α-ruthenocene (C10H10Ru), shear strain of +3% between the [100] and [001] directions; rVV10; electron band mass: 1.30 mₑ
rhombohedral In2Ga3Al2P7 (R3m), ε_[1-100] = -1.5%, uniaxial; r2SCAN; electron band mass: 0.38 mₑ
CuAlTe2 (I-42d), +1.5% biaxial strain in the (001) plane; r2SCAN; electron band mass: 0.14 mₑ
Ca6W2N6O (R-3), at 9 GPa; r²SCAN+rVV10; electron band mass: 1.35 mₑ
BiSb3SeTe5, sheet, +4% uniaxial strain in its plane, at right angles to a shortest lattice vector, other dimensions held; r2SCAN; electron band mass: 0.12 mₑ
rhombohedral CaMgPH (R-3m), +1% (0001) biaxial strain; TPSS; electron band mass: 0.50 mₑ
triclinic BeNa2SiTeSe3 (P1); r2SCAN; electron band mass: 1.13 mₑ
RbGeCl3 (Pmn21); WC; electron band mass: 0.83 mₑ
monoclinic YGaN2 (C2/m), lattice parameters set to YInN2 values; PBEsol; electron band mass: 0.13 mₑ
AlBNP (C2/m); LDA; electron band mass: 0.54 mₑ
BaPtTeO6 (P312); r2SCAN; electron band mass: 1.49 mₑ
Pb2CdZnSe4 (P3m1); r2SCAN; electron band mass: 0.60 mₑ
C9H4Cl3IO (P-1), at 1.5 GPa; LDA (remark: doubtful); electron band mass: 2.54 mₑ
tetragonal Ac2HfN2Se2 (I4/mmm); PBEsol (remark: doubtful); electron band mass: 0.27 mₑ
B-Ta2O5 (C2/c), -1.5% uniaxial strain along [100]; AK13 (remark: doubtful); electron band mass: 1.57 mₑ
CaSeO4 (I41/a); PBEsol; electron band mass: 0.54 mₑ